Simulation summary

With GAM, we obtain for neutral interstitial oxygen (O_i) in W6Ta5Ti in C2/m, monoclinic (24-atom host supercell) a D(E) averaged from about 0.4 eV below to about 0.4 eV above EF of 0.685 states/eV per atom.

Calculations on a neutral vacancy on the niobium sublattice (VNb) (next to 8 Nb) in WNb5 in Cmmm, orthorhombic (24-atom host supercell) with r2SCAN+SOC yield a D(E) averaged from about 0.4 eV below to about 0.4 eV above EF of 1.137 states/eV per atom.

Calculations on an indium substitutional on gallium (InGa) in Bi5GaBa2 in I4mm, tetragonal (substitution level 1/4) with HSE (remark: doubtful) yield a D(E) averaged from about 0.4 eV below to about 0.4 eV above EF of 0.371 states/eV per atom.

Calculations on ZrYN2 in P4/mmm, tetragonal with r²SCAN yield an a-axis length of 3.344 Å and a length of lattice vector c of 4.717 Å.